Simulation summary

## HfZrNbN3 in P3m1, +4.5% uniaxial strain along [0001], other dimensions held
GGA-PBE results
electronic DOS in a window of about ±0.2 eV centered on the Fermi energy: 0.363 states/eV per atom
E(ε) − E(0): 29.01 meV per atom
longitudinal stress in uniaxial tension (+) or compression (−): 17.31 GPa

## GaIn$_{3}$P$_{2}$As$_{2}$ in #8
GGA-PBE results
V/N: 26.5 Å³/atom

## MnLa$_{2}$SiO$_{6}$ in #123
MACE-MPA-0 (machine-learned potential) results
Hill-averaged shear modulus G$_{H}$: 61.75 GPa
Young's modulus E in the Hill approximation: 164.0 GPa
c$_{11}$: 256.1 GPa
c$_{12}$: 98.01 GPa
c$_{13}$: 110.6 GPa
c$_{33}$: 279.8 GPa

## SnGe$_{2}$Si$_{3}$N$_{8}$ in #6, uniaxial [001] strain of -1%
GGA-PBE results
E(ε) − E(0): 0.829 meV per atom
longitudinal stress in uniaxial tension (+) or compression (−): -2.188 GPa